Computed values

| crystal | space group | theory | result |
|---|---|---|---|
| BiAlTeCl4 | I-4, No. 82 | r²SCAN and r²SCAN+rVV10 | largest component of the Pockels tensor 4.60 pm/V; largest EO figure of merit n³r 36.3 pm/V; largest electro-optic n³r normalised to the permittivity along the field 4.03 pm/V |
| ordered Mg0.75Hg0.25S | Pmn2_1, No. 31 | DFT-r2SCAN | largest component of the Pockels tensor 2.29 pm/V; largest EO figure of merit n³r 22.3 pm/V; largest electro-optic n³r normalised to the permittivity along the field 2.56 pm/V |
| TaPtGa | F-43m, No. 216 | DFT-r2SCAN | largest component of the Pockels tensor 2.07 pm/V; largest EO figure of merit n³r 164 pm/V; largest electro-optic n³r normalised to the permittivity along the field 6.86 pm/V; optical index n 4.292 |